rhombohedral Sc4Pd2NiZn in #166, (11-20) facet, 6.9 Å thick layer | HSE03 | calculated E_gap 0.00 eV
tetragonal Na2HgSnSe4 in #82, (100) facet, 16.8 Å thick layer | r2SCAN+D3(BJ) | calculated E_gap 1.62 eV